Calculated properties

Task: estimate the MS-B86bl result for LaIrO4 (lanthanum iridium oxide) (space group P21/c, monoclinic).
Answer: calculated band-gap energy 0.0 eV

Task: estimate the HSE06 hybrid DFT result for the (11-20) surface of BaAu3Si (space group R3m) (10.1 Å film).
Answer: calculated band-gap energy 0.0 eV

Q: What does HSE06 hybrid DFT give for In8Al4P6Sb3As3 (space group Cm, monoclinic)?
A: The calculated band-gap energy is 0.7 eV.

Q: What does HSE06 hybrid DFT give for a (110) slab of hafnium monosulfide (space group I41md, tetragonal) (3.6 Å thick film)?
A: The calculated band-gap energy is 0.0 eV.

Task: estimate the HSE12s result for a (110) slab of intermetallic RhPdZnAl (space group P4mm, tetragonal) (6.4 Å thick film).
Answer: calculated band-gap energy 0.0 eV

Task: estimate the HSE06 hybrid DFT result for a (001) slab of intermetallic Au4Sn2Bi3 (space group C2/m, monoclinic) (8.1 Å thick film).
Answer: calculated band-gap energy 0.0 eV

Q: What does optB88-vdW give for the (10-10) surface of Zr6CuTe2 (space group P-62m) (13.1 Å film)?
A: The calculated band-gap energy is 0.0 eV.

Q: What does HSE06 hybrid DFT give for CoTi2Si2 (cobalt titanium silicide) (space group P4/mbm, tetragonal)?
A: The calculated band-gap energy is 0.0 eV.

Task: estimate the CAM-B3LYP result for K3RbAl4As4O2 (space group P1, triclinic).
Answer: calculated band-gap energy 5.3 eV

Q: What does HSE06 hybrid DFT give for an isolated sheet of ordered MoSe0.5Te1.5 (space group P2/m, monoclinic) (thickness of 2 layers)?
A: The calculated band-gap energy is 1.4 eV.

Task: estimate the r2SCAN meta-GGA result for SrIn2N2 (space group P63/mmc).
Answer: calculated band-gap energy 0.6 eV

Q: What does TM give for LuScV3O8 (space group Cm)?
A: The calculated band-gap energy is 0.0 eV.

Q: What does HSEsol+SOC give for a (110) slab of intermetallic HfZrMoZn (space group F-43m, cubic) (9.3 Å thick film)?
A: The calculated band-gap energy is 0.0 eV.

Task: estimate the HSEsol+SOC result for a slab cut parallel to the (11-20) plane of Sc2SiS (parent-cubic {110} orientation, thickness of about 7 Å, with replacement of the outermost scandium by gallium).
Answer: calculated band-gap energy 0.0 eV

Q: What does HSE06 hybrid DFT give for a (11-20) slab of Rh3Zn2Sb (rhodium zinc antimonide) (space group P-3m1, trigonal) (6.5 Å thick film)?
A: The calculated band-gap energy is 0.0 eV.

Q: What does HSE06 hybrid DFT give for a (001) slab of hafnium(IV) sulfide (space group Fd-3m, cubic) (5.1 Å thick film)?
A: The calculated band-gap energy is 2.4 eV.
When bulk HfS2 (P-3m1) is measured, the band gap is 1.9 eV.

Q: What does vdW-DF3-opt2 give for the (110) surface of Zr4PdAu (space group P4/mmm) (9.3 Å film)?
A: The calculated band-gap energy is 0.0 eV.

Task: estimate the DFT (PBEsol) result for W3S2Se4 (space group P-6m2, hexagonal).
Answer: calculated band-gap energy 0.7 eV

Task: estimate the HSE06 hybrid DFT result for Fe3C-type Pt3Si.
Answer: calculated band-gap energy 0.0 eV

Q: What does r2SCAN meta-GGA give for SrGaTaO5 (space group C2/c)?
A: The calculated band-gap energy is 4.1 eV.

Task: estimate the HSE06 hybrid DFT result for a (110) slab of ordered Ba0.5Sr1.5Cu (space group C2/m, monoclinic) (4.2 Å thick film).
Answer: calculated band-gap energy 0.0 eV

Q: What does HSE06 hybrid DFT give for a (11-20) slab of YAuSi (yttrium gold silicide) (space group P-6m2, hexagonal) (4.3 Å thick film)?
A: The calculated band-gap energy is 0.0 eV.

Task: estimate the GAM result for a (101) slab of intermetallic Ca5Ag (space group P4/mmm, tetragonal) (11.0 Å thick film).
Answer: calculated band-gap energy 0.0 eV

Task: estimate the r²SCAN+SOC result for a (100) slab of AlB2P2As (space group C2, monoclinic) (15.4 Å thick film).
Answer: calculated band-gap energy 0.7 eV